Calculated properties

hybrid DFT (HSE06) run on LaCr2SiGeC [P4mm] (remark: doubtful: the cell and its end members may not have kept one structure) finished: energy of mixing from LaCr2Si2C and LaCr2Ge2C in the P4/mmm structure = -85.19 meV/atom